With r2SCAN ΔSCF on r2SCAN+rVV10 geometries, we obtain for a Sn atom (in F3Sn; bonded to 3 F, and to 2 O of the surface) of reacted SnF4 (split into F3HOSn (with OH from the slab, on O) and F (on Al)) on α-Al2O3 (0001) (hydroxylated, bridging OH: 15.3 nm⁻²) (coverage 0.73 × 10¹⁴ cm⁻²) (remark: not checked against measurements; other products may be lower) an initial-state part of the Sn 3d5/2 shift (relative to Sn bonded to 4 F in gaseous SnF4) of -2.39 eV.